Computed values

Crystal  Symmetry  System  Theory  Remark  Result
PdCu4  C2/m  (010) surface, 5.5 Å film  hybrid DFT (HSE06)  doubtful  electronic DOS in a window of about ±0.2 eV centered on the Fermi energy 0.342 states/eV per atom
trigonal AlAsSiS  No. 156  two-dimensional (2D) nanosheet, 2-layer  MS-PBEl  doubtful  IP 5.87 eV